1. Al11 Ni1 Y1 (C2/m, no. 12): r2SCAN Ni–Al nearest-neighbor distance 2.55 Å, shortest Al–Al bond length 2.56 Å, Y–Al nearest-neighbor distance 3.24 Å
2. Al1 B2 Mn1 O8 Pb2 (P2₁/c, no. 14): r²SCAN+U magnetization M 0.29 Bohr magnetons per atom
3. Y3PdAu2In3 (P-62m): r2SCAN average interband contribution to Im(ε) in the 800–2500 nm range 25
4. Cl8 Mn3 Na2 (R3̄m, no. 166): r²SCAN+U C11 49.2 GPa, C12 19.5 GPa, C13 15.0 GPa, C33 46.1 GPa, C44 6.5 GPa, C14 -2.3 GPa
5. Al4 Ba2 Ga1 Zn3 (P4̄m2, no. 115): r2SCAN plasma frequency 4.61 eV, rms Fermi velocity ⟨v_F²⟩^(1/2) 7.02 ×10⁵ m/s, ρ_0 × λ 17.3 ×10⁻¹⁶ Ω m², lowest plasma frequency ω_p 3.32 eV, ħω_p (max) 5.14 eV, product of bulk resistivity and mean free path (ρ_0λ) along the optimal axis 13.8 ×10⁻¹⁶ Ω m²
6. Tl4TeCl2 (I-42d): r²SCAN+rVV10 energy above the ground-state hull 26 meV/atom, E_coh per atom 2.89 eV/atom, D_calc 7.63 g cm⁻³, formation energy with SOC -0.738 eV/atom
7. In4 Ir1 Y5 (P4/mmm, no. 123): r2SCAN d(log moment)/d(log volume) 1.29, bulk modulus B 69.0 GPa
8. CoRh2Ir (I4/mmm): r2SCAN L* value 90, redness (a*) 0.00, colour coordinate b* 1, CIELAB chroma C* 1
9. Ni1 W1 (P2₁/m, no. 11): r2SCAN mean atomic volume 13.1 Å³ per atom
10. I6 In1 Li1 Na2 (R3, no. 146): r²SCAN+rVV10 lithium electric field gradient (V_zz) 0.009 ×10²¹ V/m², EFG asymmetry (Li) 0.00, Li NQCC (absolute value) 0.0085 MHz, position of the highest-frequency peak in the lithium NQR spectrum 0.0042 MHz, indium electric field gradient (V_zz) -0.35 ×10²¹ V/m², EFG asymmetry (In) 0.00
11. La2 N6 Np1 Ta1 (P2₁/c, no. 14): r2SCAN lanthanum electric field gradient (V_zz) -10.2 ×10²¹ V/m², EFG asymmetry (La) 0.25, La NQCC (absolute value) 50.9 MHz, position of the highest-frequency peak in the lanthanum NQR spectrum 10.8 MHz, tantalum electric field gradient (V_zz) -6.02 ×10²¹ V/m², EFG asymmetry (Ta) 0.79
12. Ag3 Te2 (Ibam, no. 72): HSE06 theoretical band gap 0.00 eV